triiron tetraselenide (R-3, #148), Fe-site Ni (NiFe), 1 in every 12 substituted | DFT (PBEsol) | lattice constant a: 9.050 Å | lattice parameter c: 10.18 Å | average distance from the dopant site to its 9 nearest neighbors: 2.516 Å | change in average atomic volume: 0.740 %
MgRuRhSi (F-43m), Sn substituting for Si, 1 in 8 | r2SCAN meta-GGA | lattice constant a: 5.986 Å | average distance from the dopant site to its 8 nearest neighbors: 2.668 Å | change in average atomic volume: 2.303 %
Mg2Sc3Ni3 (P63/mcm), Au substituting for Ni, 1 in 12 | r2SCAN meta-GGA | lattice constant a: 7.729 Å | lattice parameter c: 5.405 Å | average distance from the dopant site to its 11 nearest neighbors: 2.883 Å | change in average atomic volume: 1.539 %
LiAgPb2Cl6 (R3) | HSE06 hybrid DFT | lattice constant a: 7.120 Å | lattice parameter c: 18.64 Å
johannsenite (CaMnSi2O6) | r2SCAN meta-GGA (remark: not the ground state) | lattice constant a: 9.944 Å | b: 9.107 Å | lattice parameter c: 5.281 Å
ordered Al2CS0.5Se0.5 (I-4, #82), Se-site Sb (SbSe), 1 in every 8 substituted | r2SCAN meta-GGA | lattice constant a: 5.129 Å | lattice parameter c: 9.723 Å | average distance from the dopant site to its 4 nearest neighbors: 2.581 Å | change in average atomic volume: 0.987 %
LiH3NI (P21) | r2SCAN+D3(BJ) | lattice constant a: 4.515 Å | b: 5.908 Å | lattice parameter c: 7.437 Å
ScCu4Ga3O8 (P2/m, #10) | r2SCAN meta-GGA | lattice constant a: 5.246 Å | b: 3.030 Å | lattice parameter c: 11.42 Å